Calculated properties

La2PtPd2(001) slab [Immm], 8.0-Å-thick slab by PBEsol => work function 2.28 eV
IrCo2Al4(0001) slab [R-3m], 6.5-Å-thick slab by rev-vdW-DF2 => work function 4.53 eV
PdNi4(110) slab [I4/m], 4.0-Å-thick slab by HSE03 => work function 4.25 eV
GaN (gallium(III) nitride), (110)-oriented film, ~8 Å thick, outermost Ga replaced by In by HSEsol (remark: doubtful: this k-mesh is coarse for a metal) => work function 4.12 eV
Co2PtNi2Al5(110) slab [P4/mmm], 8.0-Å-thick slab by optB88-vdW => work function 4.80 eV
SrCa2Al(110) slab [P4/mmm], 8.0-Å-thick slab by LDA => work function 2.11 eV
Pt6Pd5Ga(001) slab [Immm], 17.5-Å-thick slab by PBEsol => work function 5.39 eV
MnNi3 [I4/mmm], (100) surface, 3.5 Å film by BEEF-vdW (remark: not the ground state) => work function 4.66 eV
Mg3Y3Au2Cu(10-10) slab [P-62m], 6.5-Å-thick slab by r2SCAN+SOC => work function 3.07 eV
NaTaOCl4, point defect Vac_Na[0] in a sheet, 28-atom supercell by LDA (remark: doubtful) => work function 7.96 eV
Ti7Rh [Immm], (100) surface, 7.7 Å film by vdW-DF3-opt2 => work function 3.76 eV
Ba5ZnIn2, (010)-oriented film, approximately 7 Å thick, indexed in the ordered unit cell, with Sr on the outermost Ba sites by HSE06 => work function 2.53 eV
Fe3Ir(100) slab [Pmmn], 8.0-Å-thick slab by PBEsol (remark: doubtful) => work function 5.22 eV
YPt2In [P21/m], (010) surface, 8.7 Å film by r2SCAN+SOC => work function 4.13 eV
MgPd2 [Pnma], (001) surface, 4.1 Å film by MGGAC => work function 4.06 eV
La2IrRhB2N2(001) slab [P-4m2], 7.5-Å-thick slab by r2SCAN+SOC => work function 1.87 eV